Computed values

Crystal & Symmetry & Case & Method & Remark & Result \\
\hline
FeSi-type RuSi & P213 & interstitial Na & DFT-HSE06 & the guest may have taken a host atom's site; this charge state isn't settled & minimum Na–Si interatomic distance in charge state -1 2.33 Å \\
second intermediate in the aqueous cleavage of the Si-N bond of Si(NHSiH3)(OSiH3)(OH)-NHSiH3 (a cluster model of silicon oxynitride) by F⁻ & - & 3 further explicit waters, etchant at 1 mol/L, associative path; at this point: adduct & B3LYP-D4/C-PCM & - & length of the Si–N bond to the leaving group 2.017 Å; length of the new Si-F bond 1.730 Å; angle θ between the newly formed bond and the bond to the leaving group (LG) 175 ° \\
an isolated pair of neutral Co and Ge atoms & - & lowest electronic state found, head-on collision, by centre-of-mass energy & scalar-relativistic Hartree-Fock & not checked against measurements & closest-approach distance at 1000 eV 0.548 Å; closest-approach distance at 3000 eV 0.3865 Å \\
amorphous Si2N2O & - & reaction Si-N + H2O → Si-OH + H-N of one molecule with one Si-N bond, at the bond with the lowest transition state found & r2SCAN on r2SCAN+rVV10 geometries & barely checked against measurements; a learned potential made the glass; probably about 0.2 eV too low, to judge by coupled cluster on molecules & ΔE‡ relative to the molecule's lowest minimum beside the bond 0.40 eV \\
polar Pca2₁ phase of HfO$_{2}$ with 6.25 cat.% Ti & - & (001) film at +2% biaxial strain, one quasi-random Hf30Ti2O64 cell, single domain, axis 1 the long one and 3 along the polarization as counted from fluorite & r2SCAN+rVV10 & - & frozen-ion piezoelectric constant e33 0.58 C m⁻²; e33 (internal-strain contribution) -2.79 C m⁻²; clamped-ion component C33 of the elastic tensor 438 GPa \\
single Ti atom on suspended single-layer 1T-HfS$_{2}$ with one V_S in the top face & - & at the transition state for passing through & r2SCAN+rVV10 & - & height above the mid-plane of the sheet -0.41 Å; electrons lost by Ti according to Bader charge analysis 1.38 e; Hirshfeld spin moment of Ti 0.72 μB; total spin moment of the cell 2 μB; d$_{min}$(Ti–S) 2.31 Å; d$_{min}$(Ti–Hf) 2.87 Å \\
α-cristobalite SiO$_{2}$ (101) with silanol number α$_{OH}$ = 4.9 nm⁻² (single silanols) & - & Cl atom (in CH4Cl2HfN; bonded to Hf; one of 2 alike) of the adsorbed product of the step O-HfCl3* + MeNH2 → O-HfCl2(NHMe)* + HCl (earlier: HfCl4 binds at O-H and loses Cl as HCl), coverage 0.61 per nm² & PBEsol ΔSCF on r2SCAN+rVV10 geometries & its lab check passed, but had no case like this; the product may have lower forms & Cl 2p3/2 BE (vs. E$_{vac}$ of the adsorbate-free surface, one-point calibration to experiment) 204.75 eV \\
4H-SiC & - & silicon vacancy, 4H polytype, charge -2, spin 1, on the quasi-cubic site of Si, about Cs symmetry, nucleus: Si with 4 C at 1.82 to 1.91 Å, 3.68 Å from the atom with the most spin, mean of 4 alike & DD-PBE0 on HSE06 geometries & not fully relaxed & spin density integrated over the atom's Voronoi cell 0.007 electrons \\
aqueous cleavage of the Hf-O bond of Hf(OH)3-OZr(OH)3 (a cluster model of doped or mixed HfO2) by H3PO4 & - & 3 further explicit waters, etchant at 1 mol/L, a path on which the metal first binds the new group & ωB97M-V/SMD//B3LYP-D4 & this method missed its lab check; in ωB97M-V/SMD it lies below a neighboring minimum, so is no barrier from that side; includes the metal's uptake of water; the metal may hold too few waters; forms with a further bridge, which can be much lower, were left out & G(TS4) − G(separated reactants) at 25 °C (TS4 involving 2 H transfers) -100.8 kJ/mol; G(TS5, Hf–O cleavage) − G(separated reactants) at 25 °C -86.9 kJ/mol \\
reaction Al(EtCp)I2* → AlI2* + (EtCp)* on Al/Co-terminated CoAl(110) & - & - & RPBE//rev-vdW-DF2 & the program warned about an electronic state; the barrier may be far too high, as the path may not begin at the reactant's lowest pose & TS energy vs. gas-phase reactant -0.30 eV \\
dissociative electron capture by gaseous HfCl$_{2}$(OH) to form the HfCl$_{2}$⁻ anion and neutral OH & - & - & r2SCAN-D4//ωB97X-D3(BJ) & not checked against measurements & thermochemical reaction threshold ΔE(0 K) 4.58 eV \\
system of two uncharged Rb atoms in free space & - & lowest electronic state found, relative to the separate atoms & scalar-relativistic MP2 & not checked against measurements & V(r = 1.3 Å) 72.98 eV; V(r = 1.4 Å) 52.44 eV; V(r = 1.5 Å) 38.04 eV; V(r = 1.6 Å) 27.77 eV; V(r = 1.8 Å) 14.89 eV; V(r = 2 Å) 7.982 eV \\
F_i in a-InGaZnO$_{4}$ (quench rate 3 K/ps) & - & mean over 3 sites with 1 In + 1 Ga around the defect's anion, Fermi level at the conduction band minimum, against ½F2 & DFT-HSE06 & a learned potential made the glass; not checked against measurements & energy required to form the defect in charge state -1 -3.23 eV \\
8-formula-unit SrTiO$_{3}$ perovskite supercell with 4 Ca substituted for Sr & - & one quasi-random cell, (001) film at -1% biaxial strain, space group Pm, pseudocubic axes a ≤ b, single domain at 0 K and fixed strain & DFT-PBEsol & the same calculation in r2SCAN+rVV10 missed its lab check; the perovskite cell's tilts and polarity may come from its cation order; for one orientation of the dopants; the cell is polar, so this may be a frozen ferroelectric's response; omits the quantum motion that keeps real SrTiO3 non-polar & through-thickness large-signal dielectric constant κ for a ±1 MV/cm field swing 64.7; field-induced polarization perpendicular to the film at 1 MV/cm, for the stiffer field polarity 4.53 μC/cm2; capacitive energy density at 1 MV/cm (E ⊥ film plane, stiffer bias direction) 2.18 J/cm³ \\
a 6-atom Cu cluster on Si(111), with one CH3 on each top Si atom & - & unreacted with the surface & rev-vdW-DF2 & the same calculation in r2SCAN+rVV10 missed its lab check & energy of the heaped or upright form less the flat-lying form -0.03 eV \\
electron-impact cracking of SbFCl gas to SbF⁺ + Cl + 2e⁻ & - & - & B2GP-PLYP-D3(BJ)//ωB97X-D3(BJ) & not checked against measurements & thermochemical reaction threshold ΔE(0 K) 11.85 eV \\
acetylacetonate (acac) adlayer on Mo(110) & - & 1.75 nm² cell, acac: acetylacetonate & rev-vdW-DF2 & not checked against measurements & mean energy of formation per adspecies at a surface density of 0.6 nm⁻², relative to CH$_{4}$(g), H$_{2}$O(g) and H$_{2}$(g) 2.17 eV; mean energy of formation per adspecies at a surface density of 1.1 nm⁻², relative to CH$_{4}$(g), H$_{2}$O(g) and H$_{2}$(g) 2.13 eV; mean energy of formation per adspecies at a surface density of 1.7 nm⁻², relative to CH$_{4}$(g), H$_{2}$O(g) and H$_{2}$(g) 2.14 eV; mean energy of formation per adspecies at a surface density of 2.3 nm⁻², relative to CH$_{4}$(g), H$_{2}$O(g) and H$_{2}$(g) 2.20 eV; mean energy of formation per adspecies at a surface density of 2.9 nm⁻², relative to CH$_{4}$(g), H$_{2}$O(g) and H$_{2}$(g) 2.30 eV \\
the gas-phase dissociation Pt(CO)2(SMe2)⁺ → Pt(CO)2⁺ + Me2S & - & - & ωB97M-V//ωB97X-D3(BJ) & not checked against measurements; far from the other functionals & E$_{diss}$ at 0 K 2.15 eV \\
the gas-phase dissociative ionization e⁻ + MeOCH2CH2OMe → CH2OMe⁺ + CH2OMe + 2 e⁻ & - & parent molecule: 1,2-dimethoxyethane & PBE0-D3(BJ)//ωB97X-D3(BJ) & - & thermochemical reaction threshold ΔE(0 K) 10.43 eV \\
bare copper(111) & - & reaction AlMe3 → AlMe2* + Me* (AlMe3 = trimethylaluminium), 0.88 nm² cell & RPBE//r2SCAN+rVV10 & r2SCAN+rVV10 missed its lab check on barriers; a lower path may exist & activation energy from the adsorbed state 0.18 eV; transition-state energy relative to the separated reactants 0.56 eV \\
monoclinic HfO$_{2}$ & P2$_{1}$/c & aluminum–nitrogen defect pair (Al$_{\mathrm{Hf}}$–N$_{\mathrm{O}}$), charge +3, spin 1/2, on the O site with 3 Hf at a mean 2.08 Å, about C1 symmetry, nucleus: O with 1 N at 1.30 Å and 2 Hf at 2.16 to 2.38 Å, 1.3 Å from the atom with the most spin & DFT-HSE06 & - & ¹⁷O Fermi contact term -25.0 MHz; anisotropic ¹⁷O hyperfine coupling constant b (A∥ = a + 2b) -42.4 MHz; ¹⁷O quadrupole coupling constant -11.6 MHz; quadrupolar asymmetry parameter η$_{Q}$ 0.48; spin density integrated over the atom's Voronoi cell 0.235 electrons; s contribution to the site's PAW-sphere spin magnetisation 0.004 electrons \\
tungstenite (WS$_{2}$) & P6$_{3}$/mmc & carbon substitutional on tungsten & r2SCAN+rVV10 & this charge state isn't settled & Bader charge on C for defect charge state q = -2 -0.44 e \\
Al-doped, O-deficient Pca2_1 HfO$_{2}$ with Al on 6.25% of cation sites and O vacancies on 1.56% (charge-compensating) plus 1.56% (uncompensated) of the O sites & - & stress-free, one quasi-random Hf30Al2O62 cell, uniform polarization reversal with the polar and spacer layers swapping roles & r2SCAN+rVV10 & this method missed its lab check; real films switch at far lower fields & intrinsic switching field from the maximum slope of the energy path, forward 13.9 MV/cm; intrinsic coercive field from the maximum slope of the switching path, backward 8.0 MV/cm \\
free pair of neutral zinc and hafnium atoms & - & lowest electronic state found, positive if the Hf end is positive & scalar-relativistic r2SCAN & - & dipole moment with the atoms 1.4 Å apart 2.59 D; dipole moment with the atoms 1.5 Å apart 2.53 D; dipole moment with the atoms 1.6 Å apart 2.41 D; dipole moment with the atoms 1.8 Å apart 2.09 D; dipole moment with the atoms 2 Å apart 1.81 D; dipole moment with the atoms 2.2 Å apart 0.45 D \\